r2SCAN+rVV10 run on α-cristobalite SiO2(101) with 4.9 single silanols per nm², band of the twist of CH2 bonded to two C (the higher in wavenumber of 2 such; one mode per cell) at the reacting site after the step O-H* + Ir(MeCp)(chd) → O-Ir(chd)* + MeCpH (chd = 1,3-cyclohexadiene), 1.6 nm² cell (remark: not checked against measurements; the product may have lower forms) finished: infrared intensity (per cell, field normal to the surface) = 0.2 km/mol